| compound | space group | case | theory | electronic density of states near the Fermi level (within about 0.2 eV) [states/eV per atom] |
|---|---|---|---|---|
| rhombohedral Pd₃Se₂ | R32, #155 | (0001)-oriented surface, t_film = 7.8 Å | HSE | 0.729 |
| rhombohedral BaRh₂In | R3̄m, #166 | (101̄0)-oriented surface, t_film = 5.3 Å | r²SCAN | 0.690 |